Computed values

Within HSE06 hybrid DFT, the (N_i + Cl_C) complex in 4H-SiC (ground-state configuration in each charge state) (remark: its two charges lie on unlike sites or axes; not checked against measurements) is found to have a defect level E(0/-1) − E_v, (001) biaxial strain of +2% of 2.394 eV.

thermal ALD of ZrSi2 on Si-terminated ZrSi2(021) (axes c < a < b) from ZrCp2Cl2, then SiH4, then H2 (doses: 10 Pa for 2 s then 100 Pa for 10 s then 100 Pa for 10 s, with 5 s purges) was studied in a mean-field microkinetic model on r2SCAN+rVV10//rev-vdW-DF2 (worse than guessing on published processes) (remark: this model missed its lab check; the model has no sink for the precursor's carbon, so any that stays limits growth; no growth of ZrSi2, with solid SiC favoured; that may be false, as this functional puts deposition too far uphill; not yet steady), where its net Si loading per cycle at T = 100 °C equals 0.00 atoms/nm² and its net Zr loading per cycle at T = 100 °C equals 0.00 atoms/nm².

Al on Y's site next to N on O's site in cubic Y2O3 [Ia-3] (charge +4, C1 symmetry, local vibrational mode: the 4th highest of 6, mainly a stretch of O-Al) was studied in r2SCAN meta-GGA (remark: its lab check passed, but had no case like this), where its harmonic wavenumber shift Δν for ¹⁸O-for-¹⁶O substitution at one oxygen atom 1.75 Å from the defect's aluminum equals -27.0 1/cm.

a rutile cell of 16 TiO2 formula units with substitution of 1 Zn for Ti and 2 F for O (lowest-energy arrangement found, stress-free, space group C2/m, axes of the ideal rutile cell with a ≤ b, single domain at 0 K, clamped strain) was studied in DFT-LDA (remark: the same calculation in r2SCAN+rVV10 missed its lab check; functionals disagree on whether it's polar; undoped rutile TiO2 comes out much too soft), where its average static dielectric constant equals 213, its static dielectric constant along a equals 151, its static ε_r along b equals 151 and its static ε_r along c equals 338.

Within rev-vdW-DF2, the bond-breaking step SiBr3N(CH3)2* → N(CH3)2* + SiBr3* on the Mo/Si-terminated (110) slab of tetragonal MoSi2 (remark: this method missed its lab check; only an estimate, as no saddle converged) is found to have a TS energy vs. gas-phase reactant of -1.28 eV.

Within DFT (PBEsol), a rutile-type TiO2–SnO2 superlattice with (101) interfaces (monoclinic Pc, 1:3 cation planes per period, zero-stress geometry) (remark: not checked against measurements) is found to have a calculated energy gap of 1.6 eV.

Within PBEsol on HSE06 geometries, the (Li_i + Ca_Hf) complex in monoclinic HfO2 (charge 0, spin 1/2, about C1 symmetry, nucleus: O with 3 Hf at 2.11 to 2.15 Å and 1 O at 2.29 Å, 2.29 Å from the atom with the most spin) (remark: this charge is never the stable one) is found to have a ¹⁷O Fermi contact term of -35.4 MHz, an anisotropic ¹⁷O hyperfine coupling constant b (A∥ = a + 2b) of -54.9 MHz, a ¹⁷O nuclear quadrupole coupling e²Qq/h of -5.33 MHz and a spin-up minus spin-down electron count in the atom's Voronoi cell of 0.352 electrons.

A C atom (in C2H5Zn; bonded to 2 H, C and Zn) of the adsorbed product of the step ZnEt2 → ZnEt* + Et* on clean Pt(111) (areal coverage of 0.94 per square nanometer) was studied in r2SCAN ΔSCF on r2SCAN+rVV10 geometries (remark: its lab check passed, but had no case like this; the program warned about the relaxation's electronic state; the product may have lower forms), where its BE(C 1s) relative to the Fermi edge with single-line experimental calibration equals 282.68 eV.

Within r2SCAN meta-GGA, Ni substituting for Al at the Σ5 (310)[001] symmetric tilt grain boundary in CsCl-type RhAl (one solute atom per 0.84 nm²) (remark: not checked against measurements) is found to have a segregation energy at the most stable site, relative to a substitutional site in bulk RhAl (negative = favorable segregation) of -0.35 eV.

A Zn atom (neighbours O at 1.99, 2.05, 2.06 and 2.07 Å; H at 1.82 Å; nearest metal Zn at 2.89 Å; 1.82 Å from the defect) at interstitial H (charge -1; as H on metal; nearest metals Zn at 1.8 Å, In at 2.0 Å, Zn at 2.8 Å, Zn at 3.0 Å and In at 3.0 Å) in a-In-Zn-O (cation ratio In:Zn = 1:2) was studied in r2SCAN ΔSCF (remark: not checked against measurements; a learned potential made the glass; usually not the lowest form at this charge; without the cell's charged background, about 0.2 eV higher per unit of positive charge), where its ΔBE(Zn 2p) relative to the Zn mean in the defect-free film equals -0.28 eV.

Within optB86b-vdW, a bilayer of HfSSe (S-Hf-Se from the bottom) on HfSSe (Se-Hf-S from the bottom) in AcB BcA stacking (registry given bottom first, anions in caps) (remark: not checked against measurements; sensitive to the choice of valence shells) is found to have an energy relative to AcB CaB stacking of 61.41 meV per unit cell and a spacing of the atomic planes bounding the van der Waals gap of 3.496 Å.

The etch step (*N)(*O)2Si(NH2) + HF(g) → (*N)(*O)SiF(NH2) + *OH (HF breaking the Si-O back bond) on NH2/OH/NH-terminated a-Si2N2O (1.7, 3.4 and 3.4 groups/nm², respectively) (Si site with initial bond lengths Si-O 1.63, 1.64 Å and Si-N 1.71, 1.72 Å, breaking the 1.63 Å bond, 1.18 nm² cell) was studied in HSE06-D3(BJ)//r2SCAN+rVV10 (remark: its edge-sharing tetrahedra may be unusually reactive; one patch of a glass that a learned potential made; one site of one small amorphous model; the surface is metastable, as it has a lower form), where its calculated energy gap E_g of the thin slab with its surface states after reaction, before product desorption equals 5.31 eV.

the reaction (CH3)3CNH2* → CH3C(CH2)(CH3)NH2* + H* on Ir(111) precovered with 6.8 Cl per nm² (1.03 nm² cell) was studied in harmonic transition-state theory on rev-vdW-DF2 (remark: this method missed its lab check on clean surfaces' barriers; any barrier to entering the layer is left out; may be too fast, as any rise to the separated fragments isn't counted), where its common logarithm of the reaction probability per surface collision from the gas phase at 300 °C, layer blocking not included equals 0.0.

a single W adatom on the Mo(110) surface alloy with 25 at.% Pb in the outermost layer was studied in transition-state theory on RPBE with r2SCAN+rVV10's prefactor (remark: not checked against measurements; the adatom is metastable, as it's lower once it enters or rearranges the surface; the added element's arrangement is assumed; the prefactor is assumed, and may be tenfold off), where its site-exchange rate per path with a top-layer atom, 25 °C equals 7.3e-13 s⁻¹, its site-exchange rate per path with a top-layer atom, 100 °C equals 6.5e-08 s⁻¹, its site-exchange rate per path with a top-layer atom, 250 °C equals 0.028 s⁻¹ and its site-exchange rate per path with a top-layer atom, 400 °C equals 38 s⁻¹.

The reaction La(OH)2* + F* + H2O(g) → La(OH)3* + HF(g) at a top La atom (originally bonded to 9 F) on LaF3(0001) slab (periodic surface cell, 1.33 nm² in area) was studied in RPBE//r2SCAN+rVV10 (remark: not checked against measurements), where its reaction energy of the ligand's uptake equals 0.79 eV.

A Si atom (bonded to 2 H and 2 I) of intact adsorbed SiH2I2 on amorphous Al2O3 bearing 7.2 fluorine atoms per square nanometer (areal coverage of 0.90 per square nanometer) was studied in PBEsol ΔSCF on r2SCAN+rVV10 geometries (remark: not checked against measurements; one small patch, and a learned potential made the glass; the surface is metastable, as it has a lower form), where its binding-energy shift ΔE_B of the Si 2p3/2 level from that of Si bound to 2 H and 2 I in gaseous SiH2I2 equals 0.04 eV.

Within LAK ΔSCF on r2SCAN geometries, a hydroxyl's O at an O vacancy holding two H (charge +2) in amorphous Ga2O3 (remark: a learned potential made the glass) is found to have a 1σ spread of the O 1s core-level binding-energy shift over 8 sites of 0.44 eV.

A Si dangling bond (backed by three Si, a centre of the Pb family) (charge +1; 2.0 Å into the Si from the interface; nearest its centre are Si at 0.0 Å, Si at 2.3 Å and Si at 2.3 Å) in a stack of SiO2 on (111) silicon (model 2) was studied in PBEsol on HSE06 geometries (remark: atoms' shifts narrowly missed their lab check; one small model of the interface), where its defect-induced O 1s BE shift in the initial-state approximation (one atom, 3.9 Å from the defect center) equals 0.31 eV, its defect-induced Si 2p BE shift in the initial-state approximation (one atom, 3.9 Å from the defect center) equals 0.36 eV, its initial-state ΔBE(Si 2p) due to the defect (avg. of 2 atoms, lower ΔBE of 2 site types 4.0 Å from defect center) equals 0.32 eV, its initial-state Si 2p BE shift due to the defect for the atom with the higher of 2 distinct values 4.0 Å from its center equals 0.36 eV, its defect-induced O 1s BE shift in the initial-state approximation (one atom, 4.0 Å from the defect center) equals 0.31 eV and its defect-induced Si 2p core-level binding energy shift (initial-state approximation, mean of 2 atoms at 4.1 Å from the defect centre) equals 0.33 eV.

The reaction Zr* + 4 F* + 4 NH3(g) → Zr vacancy + Zr(NH2)4(g) + 4 HF(g) at a top Zr atom (originally bonded to 6 F; already out on the surface, 6.4 Å from its lattice site) on F-covered monoclinic ZrO2(-111), 18.0 F atoms/nm² (rebuilt surface structure, A_cell = 1.33 nm²) was studied in HSE06-D3(BJ)//r2SCAN+rVV10 (remark: r2SCAN+rVV10 missed its lab check on which materials etch; the surface has many rebuilt forms, and lower ones may exist; the surface is metastable, as it has a lower form), where its overall reaction energy per atom removed equals 7.43 eV.

A vacancy of Ge next to a vacancy of O in α-quartz GeO2 [P3121] (charge -2, atom: Ge with 5 O at 1.81 to 1.93 Å, 2.2 Å from the defect) was studied in r2SCAN ΔSCF (remark: such values missed their lab check), where its final-state contribution to the Ge 2p core-level shift relative to the perfect crystal equals -0.16 eV.

Al(CH3)3 adsorbed on Ru(0001) precovered with 5.9 Cl per nm² (1.02 nm² cell) was studied in r2SCAN+rVV10//rev-vdW-DF2 (remark: the same calculation in rev-vdW-DF2 missed its lab check on clean surfaces; an adsorbed state may be short-lived), where its ΔΔE_ads vs. clean surface (positive = weaker binding) equals 0.86 eV.

The (V_N + Si_B) complex in hexagonal BN (at the measured lattice, charge +1, spin 1/2, about C2 symmetry, nucleus: Si with 2 N at 1.71 Å, part of the defect, 2.21 Å from the atom with the most spin) was studied in r2SCAN on HSE06 geometries, where its spin-up minus spin-down electron count in the atom's Voronoi cell equals 0.164 electrons.

the gas-phase protolysis Ru(Me-amd)2(CO)2 + (CH3)3CNH2 → Ru((CH3)3CNH)(Me-amd)(CO)2 + HMe-amd (HMe-amd: N,N'-dimethylacetamidine, Me-amd: N,N'-dimethylacetamidinate) was studied in ωB97M-V//ωB97X-D3(BJ) (remark: this method missed its lab check on activation energies; the saddle lies below the separated products), where its singlet TS enthalpy relative to isolated reactants (T = 298 K) equals -23.2 kJ mol⁻¹.

Within r2SCAN with semicore states, an O atom (bonded to 3 In and 1 Ga at 1.91 to 2.39 Å) in a-InGaZnO (In:Ga:Zn = 2:3:1) (undefected host, quenched structure no. 5) (remark: such values missed their lab check; a learned potential made the glass; the sign means little, as η is near 1) is found to have a C_Q (e²qQ/h) of ¹⁷O of 3.96 MHz.